Simulation summary

single Fe adatom at a close-packed step of Au(100) by transition-state theory on RPBE with r2SCAN+rVV10's prefactor (remark: the same calculation in r2SCAN+rVV10 missed its lab check on barriers) -> single-path hop rate of a step-attached adatom along the step foot at 25 °C 32000 s⁻¹, single-path hop rate of a step-attached adatom along the step foot at 100 °C 1.4e+06 s⁻¹, single-path hop rate of a step-attached adatom along the step foot at 250 °C 9.8e+07 s⁻¹, single-path hop rate of a step-attached adatom along the step foot at 400 °C 1.1e+09 s⁻¹
isolated Pd(ads) at step B (triangular microfacet) of Zn(0001) by transition-state theory on PBEsol with r2SCAN+rVV10's prefactor (remark: the same calculation in r2SCAN+rVV10 missed its lab check on barriers; the adatom is metastable, as it's lower once it enters or rearranges the surface; the prefactor is assumed, and may be tenfold off) -> single-path hop rate of a step-attached adatom along the step foot at 25 °C 1.8e+09 s⁻¹, single-path hop rate of a step-attached adatom along the step foot at 100 °C 7.3e+09 s⁻¹, single-path hop rate of a step-attached adatom along the step foot at 250 °C 3.5e+10 s⁻¹, single-path hop rate of a step-attached adatom along the step foot at 400 °C 8.4e+10 s⁻¹